monoclinic HfO2 (P21/c), Ba on Hf's site next to interstitial H, charge -3, C1 symmetry, local vibrational mode: the 2nd highest of 3 by r²SCAN (remark: may depend on the cell's size and k-points) -> kinetic energy distribution (KED) fraction for the H atom in the defect 0.96
4H-SiC, H interstitial defect adjacent to antisite C on the Si sublattice (H$_{i}$–C$_{Si}$), 4H polytype, charge +1, Cs symmetry, local vibrational mode: the 4th highest of 6, in a phonon gap by r²SCAN -> mode localisation by kinetic energy fraction on the more weakly participating of 2 C neighbours 1.53 Å from the defect's C 0.02
diamond cubic Si (#227), F interstitial defect adjacent to B at a substitutional site (F$_{i}$–B$_{Si}$), charge 0, C1 but nearly Cs symmetry, local vibrational mode: the 2nd highest of 4, shared by the defect's B and F by r²SCAN -> kinetic energy distribution (KED) fraction for the B atom in the defect 0.63, kinetic energy distribution (KED) fraction for the F atom in the defect 0.20, kinetic energy distribution (KED) fraction for one silicon atom 2.08 Å from the defect's boron 0.10, kinetic energy distribution (KED) fraction for one silicon atom 1.74 Å from the defect's fluorine 0.04, angle of the mode eigenvector to a ⟨111⟩ axis at the defect's boron atom 6 degrees
alpha-GaN, H interstitial defect adjacent to an Al dopant on a Ga site (H$_{i}$–Al$_{Ga}$), charge +1, Cs symmetry, local vibrational mode: the 2nd highest of 6 by r²SCAN (remark: may lie within the host's longitudinal optical band) -> kinetic energy distribution (KED) fraction for one gallium atom 1.92 Å from the defect's hydrogen 0.02
alpha-quartz SiO$_{2}$ (#154), H interstitial defect adjacent to a B dopant on a Si site (H$_{i}$–B$_{Si}$), charge 0, C1 symmetry, local vibrational mode: the 5th highest of 7, in a phonon gap by r²SCAN -> fractional contribution to the kinetic energy of the mode from one oxygen atom located 0.97 Å from the defect hydrogen 0.20, fractional contribution to the kinetic energy of the mode from one oxygen atom located 1.38 Å from the defect boron 0.14, normalized kinetic energy distribution (KED) weight of the Si atom contributing most to the mode out of 4 nearby 0.14, fractional contribution of a nearby silicon atom to the kinetic energy of the mode (2nd highest of 4 such contributions) 0.14, kinetic energy distribution (KED) fraction for the B atom in the defect 0.12, kinetic energy distribution (KED) fraction for the more strongly contributing of 2 O atoms located 1.37 Å from the defect B 0.06